optB88-vdW//rev-vdW-DF2 predicts that N2(ads) on NH-precovered Ir(211) with a NH areal density of 9.1 × 10^14 cm⁻² (1.09 nm² of surface per periodic cell) (remark: the same calculation in rev-vdW-DF2 missed its lab check on clean surfaces; the layer rearranges into a higher form than its reference, and a lower one may exist) has an adsorption energy E_ads (negative = bound) of -0.36 eV and a ΔE_ads relative to the clean surface (positive = weaker adsorption) of 0.59 eV.
DFT-PBEsol predicts that the band of the Ga-O stretch of O bonded to Ga and Mo (mixed with the symmetric Mo-O stretch of O bonded to Ga and Mo; the lower in wavenumber of 2 such; one mode per cell) at the reacting site after the step O-H* + O-MoO2Cl* → (O)2MoO2* + HCl (earlier: MoO2Cl2 binds at O-H and loses Cl as HCl) on a-InGaZnO4 (6.9 OH/nm²) (cell covering 1.2 square nanometres) (remark: not checked against measurements; one small patch, and a learned potential made the glass; the product may have lower forms; rough, from few k-points) has an IR intensity per cell summed over both in-plane directions of 75 km/mol.
ωB97M-V/SMD//B3LYP-D4 gives the second saddle point along the aqueous acid-hydrolysis pathway for Si-Ge bond scission in SiH2(OH)-GeH3 by H3O⁺ (SiGe cluster model) (3 further explicit waters, etchant at 1 mol/L, direct path with no adduct; at this point: 2 H transfers) an IAO charge on the central Si atom of 1.39 e and an IAO charge on the leaving Ge of -0.16 e.
DFT (r2SCAN) gives Cl trapped at a vacancy of N in WN (space group Pm-3m) (Cl next to 4 W and 8 N) a d_min(Cl-W) of 2.32 Å, a d_min(Cl-N) of 2.90 Å and a distance from Cl to the nearest ideal N lattice site (vacant) of 0.00 Å.
DFT (LDA) predicts that a van der Waals bilayer of MoSSe in AbA BcB registry with the S sides of its two S-Mo-Se layers facing each other (vertical pressure Pz = 2 GPa, site labels in bottom-up order, uppercase anions) (remark: not checked against measurements) has an interlayer separation measured between the facing planes of atoms of 2.671 Å, a potential step ΔV (upper minus lower vacuum) of -132.6 mV, a rigid-layer shear mode frequency of 29.3 1/cm, a rigid-layer LBM frequency of 47.1 1/cm, an energy spacing between the highest and second-highest valence bands at K of 141 meV and a ΔV (electrostatic potential averaged over atomic sites, top layer − bottom layer) of -128.7 mV.
LAK on r2SCAN geometries gives an O atom (bonded to 4 Zn; 3.53 Å from the defect) at an O vacancy (charge 0; the missing O was bonded to 4 Zn; nearest metals Zn at 1.7 Å, Zn at 1.7 Å, Zn at 1.8 Å, Zn at 2.4 Å and Zn at 3.2 Å) in amorphous oxide of In and Zn in the atomic ratio 1:5 (remark: such values missed their lab check; a learned potential made the glass) an oxygen-17 quadrupolar coupling C_Q of -3.08 MHz.
r2SCAN molecular dynamics predicts that one impact of a neutral 15 eV Ar atom on F-modified Si(100) (13.5 F nm⁻² added to the bare p(2×2) buckled-dimer reconstruction) (incident along the normal, aimed at a point 0.1 Å from the highest atom, which is F, on a line that passes 0.10 Å from F 1.0 Å above the top and 1.01 Å from Si 0.2 Å below the top, slab at 0 K, depths below the host's highest atom, negative above it) (remark: one trajectory, not a mean) has a distance between the projectile and the closest atom at time 96.7 fs of 2.66 Å, a distance between the projectile and the closest atom at time 138 fs of 2.69 Å, a distance between the projectile and the closest atom at time 180 fs of 2.34 Å, a distance between the projectile and the closest atom at time 222 fs of 3.00 Å, a distance between the projectile and the closest atom at time 294 fs of 3.57 Å and a distance between the projectile and the closest atom at time 330 fs of 4.12 Å.
HSE06 on r2SCAN geometries predicts that an In atom (bonded to 6 O; 3.29 Å from the defect) at an O vacancy (charge +2; the missing O was bonded to 3 In and 1 Ga; nearest metals In at 2.2 Å, In at 2.3 Å, Ga at 2.4 Å, In at 2.5 Å and In at 3.3 Å) in amorphous In-Ga-Zn-O (In:Ga:Zn = 2:1:1) (remark: such values missed their lab check, which had only other elements; a learned potential made the glass; the sign means little, as η is near 1) has a ¹¹⁵In NMR quadrupolar coupling parameter C_Q of 180 MHz.
PBEsol on r2SCAN geometries predicts that vacancy-assisted Cd migration in Zr (space group P6_3/mmc) (substitutional on the Zr site, paired with V_Zr) (remark: not checked against measurements) has an activation energy for migration within the (001) plane of 0.78 eV, an upper-bound activation energy for migration in three dimensions of 0.85 eV, a highest transition-state energy among the impurity hops, referenced to the ground-state impurity–vacancy complex of 0.78 eV and a solute–vacancy binding enthalpy at 0 K (positive when the pair is bound) of 0.06 eV.
HSE06 ΔSCF on r2SCAN+rVV10 geometries gives a Sn atom (in C6H18N3Sn; bonded to 3 N, and to 2 O of the surface) of the adsorbed product of the step Sn(NMe2)4 → Sn(NMe2)3* + NMe2* on wurtzite (B4) ZnO with a bare (10-10) surface (adsorbed at a surface density of 0.75 × 10¹⁴ per cm²) (remark: not checked against measurements; the product may have lower forms) a core-level Sn 3d5/2 binding-energy shift relative to Sn bonded to 4 N in gaseous Sn(NMe2)4 of 0.73 eV.
DFT (r2SCAN) predicts that a vacant C site in 3C-SiC (space group F-43m) (total magnetization (μB): 1 for q = +1, 0 for q = 0) (remark: such values missed their lab check) has a structural relaxation energy of the q = +1 state from the atomic positions of the q = 0 state of 0.68 eV, a Huang-Rhys parameter for charge state +1, from the relaxed geometry of charge state 0 of 17, an effective phonon frequency ħΩ for charge state +1 in the +1/0 configuration coordinate diagram of 37 meV, a structural relaxation energy of the q = 0 state from the atomic positions of the q = +1 state of 0.53 eV, a Huang-Rhys parameter for charge state 0, from the relaxed geometry of charge state +1 of 12 and an effective phonon frequency ħΩ for charge state 0 in the +1/0 configuration coordinate diagram of 38 meV.
rev-vdW-DF2 predicts that the band of the O-H stretch of hydrogen-bonded OH bonded to Si (the highest in wavenumber of 3 such; one mode per cell) at the reacting site before the step O-H* + (O)2Hf(NEtMe)2* → (O)3Hf(NEtMe)* + HNEtMe (earlier: Hf(NEtMe)4 binds at O-H and loses NEtMe as HNEtMe, then the grafted group loses NEtMe as HNEtMe to another O-H) on amorphous SiO2 with 4.1 OH per nm² (1.5 nm² cell) (remark: not checked against measurements; one small patch, and a learned potential made the glass) has an integrated IR absorption intensity per cell, polarised along the surface normal of 3.5 km/mol.